1. organosilicate glass (SiCOH) with two methyl groups to three Si (modelled as Si27C18O45H54), reaction Si-O + CH3OH → Si-OCH3 + H-O of one molecule with one Si-O bond, at one 1.63 Å bond picked for a low transition state, with the attacked Si bonded to 4 O, and the leaving O to 2 Si at an angle of 134° to the bond: transition-state theory on r2SCAN+rVV10 (remark: not checked against measurements; the glass is a bond-switching model; no tunnelling or back reaction) log10 of the prefactor in s⁻¹ (including the zero-point term, 900 °C) 12.0
2. glassy phosphosilicate network of composition Si32P4O74 with 0.125 P atoms per Si, reaction P-O + HF → P-F + H-O of one molecule with one P-O bond, at one 1.58 Å bond picked for a low transition state, with the attacked P bonded to 4 O, and the leaving O to 1 P and 1 Si at an angle of 137° to the bond: transition-state theory on r2SCAN+rVV10 (remark: not checked against measurements; the glass is a bond-switching model; other bonds change too; the highest of 2 saddles; the H passes by way of another atom; a higher saddle may lie on the way; no tunnelling or back reaction) log10 of the prefactor in s⁻¹ (including the zero-point term, 25 °C) 11.9, log10 of the rate constant in s⁻¹ (once the molecule is beside the bond, 400 °C) 1.7, log10 of the rate per bond in s⁻¹ (in equilibrium with the gas at 1 bar, 400 °C) 0.4, log10 of the prefactor in s⁻¹ (including the zero-point term, 400 °C) 11.9, log10 of the rate constant in s⁻¹ (once the molecule is beside the bond, 900 °C) 6.0, log10 of the rate per bond in s⁻¹ (in equilibrium with the gas at 1 bar, 900 °C) 2.5
3. hydrogenated amorphous SiCN with 39 atomic percent hydrogen (simulated as Si36N22C28H54), reaction Si-C + HBr → Si-Br + H-C of one molecule with one Si-C bond, at one 1.89 Å bond picked for a low transition state, with the attacked Si bonded to 1 H, 2 N and 1 C, and the leaving C to 1 H and 3 Si at angles of 99°, 112° and 124° to the bond: transition-state theory on r2SCAN+rVV10 (remark: not checked against measurements; the glass is a bond-switching model; the highest of 2 saddles; no tunnelling or back reaction) log10 of the prefactor in s⁻¹ (including the zero-point term, 25 °C) 13.7, log10 of the rate constant in s⁻¹ (once the molecule is beside the bond, 400 °C) 5.5, log10 of the rate per bond in s⁻¹ (in equilibrium with the gas at 1 bar, 400 °C) 1.9, log10 of the prefactor in s⁻¹ (including the zero-point term, 400 °C) 13.0, log10 of the rate constant in s⁻¹ (once the molecule is beside the bond, 900 °C) 8.5, log10 of the rate per bond in s⁻¹ (in equilibrium with the gas at 1 bar, 900 °C) 3.7
4. BPSG dielectric containing three boron and two phosphorus atoms per 14 silicon atoms (represented by Si28B6P4O75), reaction P-O + H2 → P-H + H-O of one molecule with one P-O bond, at one 1.57 Å bond picked for a low product, with the attacked P bonded to 4 O, and the leaving O to 1 P and 1 Si at an angle of 163° to the bond: transition-state theory on r2SCAN+rVV10 (remark: not checked against measurements; the glass is a bond-switching model; the highest of 2 saddles; the H passes by way of another atom; a higher saddle may lie on the way; no tunnelling or back reaction) log10 of the prefactor in s⁻¹ (including the zero-point term, 25 °C) 11.1, log10 of the rate constant in s⁻¹ (once the molecule is beside the bond, 400 °C) -6.1, log10 of the rate per bond in s⁻¹ (in equilibrium with the gas at 1 bar, 400 °C) -10.0, log10 of the prefactor in s⁻¹ (including the zero-point term, 400 °C) 10.9, log10 of the rate constant in s⁻¹ (once the molecule is beside the bond, 900 °C) 0.9, log10 of the rate per bond in s⁻¹ (in equilibrium with the gas at 1 bar, 900 °C) -2.9
5. Si32C16O48H32 supercell representing OSG (SiCOH) with one CH2 bridge per three oxygen bridges, reaction Si-C + HCl → Si-Cl + H-C of one molecule with one Si-C bond, at one 1.87 Å bond picked for a low transition state, with the attacked Si bonded to 2 O and 2 C, and the leaving C to 2 H and 2 Si at angles of 109°, 110° and 111° to the bond: transition-state theory on r2SCAN+rVV10 (remark: not checked against measurements; the glass is a bond-switching model; no tunnelling or back reaction) log10 of the prefactor in s⁻¹ (including the zero-point term, 900 °C) 12.9
6. a-SiC:H (42 at.% H, Si40C44H60), reaction Si-C + H2 → Si-H + H-C of one molecule with one Si-C bond, at one 1.88 Å bond picked as typical, with the attacked Si bonded to 4 C, and the leaving C to 2 H and 2 Si at angles of 107°, 108° and 111° to the bond: transition-state theory on r2SCAN+rVV10 (remark: not checked against measurements; the glass is a bond-switching model; other bonds change too; no tunnelling or back reaction) log10 of the prefactor in s⁻¹ (including the zero-point term, 900 °C) 9.4
7. hydrogen-free silicon oxycarbide glass with 9 atomic percent carbon (simulated as Si42C10O64), reaction Si-C + NH3 → Si-NH2 + H-C of one molecule with one Si-C bond, at one 1.89 Å bond picked as typical, with the attacked Si bonded to 3 O and 1 C, and the leaving C to 4 Si at angles of 107°, 114° and 117° to the bond: transition-state theory on r2SCAN+rVV10 (remark: not checked against measurements; the glass is a bond-switching model; other bonds change too; includes the molecule's move from another atom, where it may react more easily; no tunnelling or back reaction) log10 of the prefactor in s⁻¹ (including the zero-point term, 25 °C) 14.7, log10 of the rate constant in s⁻¹ (once the molecule is beside the bond, 400 °C) -7.6, log10 of the prefactor in s⁻¹ (including the zero-point term, 400 °C) 13.7, log10 of the rate constant in s⁻¹ (once the molecule is beside the bond, 900 °C) 1.2, log10 of the prefactor in s⁻¹ (including the zero-point term, 900 °C) 13.5
8. amorphous organosilicate dielectric (SiCOH) averaging 0.33 methyl groups per silicon atom (simulated as Si30C10O55H30), reaction Si-O + HCl → Si-Cl + H-O of one molecule with one Si-O bond, at one 1.62 Å bond picked as typical, with the attacked Si bonded to 4 O, and the leaving O to 2 Si at an angle of 137° to the bond: transition-state theory on r2SCAN+rVV10 (remark: not checked against measurements; the glass is a bond-switching model; the highest of 2 saddles; rough, as the saddle's unstable mode wasn't resolved; a higher saddle may lie on the way; no tunnelling or back reaction) log10 of the prefactor in s⁻¹ (including the zero-point term, 25 °C) 11.0, log10 of the rate constant in s⁻¹ (once the molecule is beside the bond, 400 °C) 0.6, log10 of the rate per bond in s⁻¹ (in equilibrium with the gas at 1 bar, 400 °C) -5.5, log10 of the prefactor in s⁻¹ (including the zero-point term, 400 °C) 11.7, log10 of the rate constant in s⁻¹ (once the molecule is beside the bond, 900 °C) 5.6, log10 of the rate per bond in s⁻¹ (in equilibrium with the gas at 1 bar, 900 °C) -0.8
9. non-crystalline SiO2, reaction Si-O + H2 → Si-H + H-O of one molecule with one Si-O bond, at one 1.63 Å bond picked as typical, with the attacked Si bonded to 4 O, and the leaving O to 2 Si at an angle of 142° to the bond: transition-state theory on r2SCAN+rVV10 (remark: not checked against measurements; a learned potential made the glass; no tunnelling or back reaction) log10 of the prefactor in s⁻¹ (including the zero-point term, 25 °C) 9.2, log10 of the rate constant in s⁻¹ (once the molecule is beside the bond, 400 °C) -11.7, log10 of the rate per bond in s⁻¹ (in equilibrium with the gas at 1 bar, 400 °C) -14.0, log10 of the prefactor in s⁻¹ (including the zero-point term, 400 °C) 9.2, log10 of the rate constant in s⁻¹ (once the molecule is beside the bond, 900 °C) -2.9, log10 of the rate per bond in s⁻¹ (in equilibrium with the gas at 1 bar, 900 °C) -5.2
10. amorphous SiO2 with one OH group per six Si atoms (Si36O75H6 model), reaction Si-O + H2O → Si-OH + H-O of one molecule with one Si-O bond, at one 1.62 Å bond picked as typical, with the attacked Si bonded to 4 O, and the leaving O to 2 Si at an angle of 131° to the bond: transition-state theory on r2SCAN+rVV10 (remark: not checked against measurements; the glass is a bond-switching model; no tunnelling or back reaction) log10 of the prefactor in s⁻¹ (including the zero-point term, 25 °C) 13.2, log10 of the rate constant in s⁻¹ (once the molecule is beside the bond, 400 °C) 1.5, log10 of the rate per bond in s⁻¹ (in equilibrium with the gas at 1 bar, 400 °C) -4.3, log10 of the prefactor in s⁻¹ (including the zero-point term, 400 °C) 12.3, log10 of the rate constant in s⁻¹ (once the molecule is beside the bond, 900 °C) 5.8, log10 of the rate per bond in s⁻¹ (in equilibrium with the gas at 1 bar, 900 °C) -0.5
11. non-crystalline Si2N2O, reaction Si-O + HF → Si-F + H-O of one molecule with one Si-O bond, at one 1.64 Å bond picked as typical, with the attacked Si bonded to 1 O and 3 N, and the leaving O to 2 Si at an angle of 122° to the bond: transition-state theory on r2SCAN+rVV10 (remark: not checked against measurements; a learned potential made the glass; other bonds change too; the highest of 2 saddles; the attacked bond doesn't fully break; a higher saddle may lie on the way; no tunnelling or back reaction) log10 of the prefactor in s⁻¹ (including the zero-point term, 25 °C) 12.3, log10 of the rate constant in s⁻¹ (once the molecule is beside the bond, 400 °C) 0.6, log10 of the rate per bond in s⁻¹ (in equilibrium with the gas at 1 bar, 400 °C) -6.7, log10 of the prefactor in s⁻¹ (including the zero-point term, 400 °C) 12.4, log10 of the rate constant in s⁻¹ (once the molecule is beside the bond, 900 °C) 5.7, log10 of the rate per bond in s⁻¹ (in equilibrium with the gas at 1 bar, 900 °C) -1.6
12. OSG (SiCOH) with one methyl group per Si atom (modeled as Si22C22O33H66), reaction Si-CH3 + H2 → Si-H + CH4 of one molecule with one Si-CH3 bond, at one 1.86 Å bond picked for a low transition state, with the attacked Si bonded to 2 O and 2 C, and the leaving C to 3 H and 1 Si at angles of 110°, 111° and 112° to the bond: transition-state theory on r2SCAN+rVV10 (remark: not checked against measurements; the glass is a bond-switching model; other bonds change too; no tunnelling or back reaction) log10 of the prefactor in s⁻¹ (including the zero-point term, 25 °C) 10.4, log10 of the rate constant in s⁻¹ (once the molecule is beside the bond, 400 °C) -10.9, log10 of the rate per bond in s⁻¹ (in equilibrium with the gas at 1 bar, 400 °C) -14.6, log10 of the prefactor in s⁻¹ (including the zero-point term, 400 °C) 10.4, log10 of the rate constant in s⁻¹ (once the molecule is beside the bond, 900 °C) -2.0, log10 of the rate per bond in s⁻¹ (in equilibrium with the gas at 1 bar, 900 °C) -5.6
13. non-crystalline Hf2Si2O5N2, reaction Si-N + H2O → Si-OH + H-N of one molecule with one Si-N bond, at one 1.7 Å bond picked as typical, with the attacked Si bonded to 2 O and 2 N, and the leaving N to 3 Si at angles of 122° and 123° to the bond: transition-state theory on r2SCAN+rVV10 (remark: not checked against measurements; a learned potential made the glass; other bonds change too; the highest of 2 saddles; includes the molecule's move from another atom, where it may react more easily; rough, as the saddle's unstable mode wasn't resolved; the attacked bond doesn't fully break; a higher saddle may lie on the way; no tunnelling or back reaction) log10 of the prefactor in s⁻¹ (including the zero-point term, 25 °C) 12.9, log10 of the prefactor in s⁻¹ (including the zero-point term, 400 °C) 12.8, log10 of the prefactor in s⁻¹ (including the zero-point term, 900 °C) 12.8
14. silicon-rich hydrogenated amorphous silicon nitride (SiN:H) with 13% H (modelled as Si52N56H16), reaction Si-H + H2O → Si-OH + H2 of one molecule with one Si-H bond, at one 1.49 Å bond picked for a low transition state, with the attacked Si bonded to 1 H, 2 N and 1 Si, and the leaving H to 1 Si: transition-state theory on r2SCAN+rVV10 (remark: not checked against measurements; the glass is a bond-switching model; no tunnelling or back reaction) log10 of the prefactor in s⁻¹ (including the zero-point term, 25 °C) 14.7, log10 of the rate constant in s⁻¹ (once the molecule is beside the bond, 400 °C) 8.7, log10 of the rate per bond in s⁻¹ (in equilibrium with the gas at 1 bar, 400 °C) 0.5, log10 of the prefactor in s⁻¹ (including the zero-point term, 400 °C) 13.7, log10 of the rate constant in s⁻¹ (once the molecule is beside the bond, 900 °C) 10.5, log10 of the rate per bond in s⁻¹ (in equilibrium with the gas at 1 bar, 900 °C) 2.6
15. hydrogenated amorphous silicon carbonitride (SiCN:H) with 21% H (modelled as Si46N32C26H28), reaction Si-H + HF → Si-F + H2 of one molecule with one Si-H bond, at one 1.49 Å bond picked for a low transition state, with the attacked Si bonded to 1 H, 1 N and 2 C, and the leaving H to 1 Si: transition-state theory on r2SCAN+rVV10 (remark: not checked against measurements; the glass is a bond-switching model; other bonds change too; the highest of 2 saddles; a higher saddle may lie on the way; no tunnelling or back reaction) log10 of the prefactor in s⁻¹ (including the zero-point term, 25 °C) 13.7, log10 of the prefactor in s⁻¹ (including the zero-point term, 400 °C) 13.2, log10 of the prefactor in s⁻¹ (including the zero-point term, 900 °C) 13.1
16. amorphous SiOₓ with x = 1.5 (modelled as Si44O66), reaction Si-Si + NH3 → Si-NH2 + H-Si of one molecule with one Si-Si bond, at one 2.29 Å bond picked as typical, with the attacked Si bonded to 2 O and 2 Si, and the leaving Si to 1 O and 3 Si at angles of 101°, 104° and 110° to the bond: transition-state theory on r2SCAN+rVV10 (remark: not checked against measurements; the glass is a bond-switching model; other bonds change too; no tunnelling or back reaction) log10 of the prefactor in s⁻¹ (including the zero-point term, 900 °C) 11.2